1. 4H-silicon carbide, Ga-C pair (Ga_Si–C_Si), 4H polytype, charge 0, spin 1/2, on the hexagonal site of Si and the quasi-cubic site of Si, about Cs symmetry, nucleus: C with 3 Si at 1.85 to 1.88 Å and 1 Ga at 1.98 Å, 3.28 Å from the atom with the most spin, mean of 2 alike: HSE06 ¹³C hyperfine A-tensor eigenvalue closest to zero -0.87 MHz, principal ¹³C hyperfine coupling constant of intermediate magnitude -1.14 MHz, largest-magnitude principal value of the ¹³C hyperfine tensor 21.2 MHz, core-polarization contribution to the ¹³C isotropic hyperfine coupling constant -8.34 MHz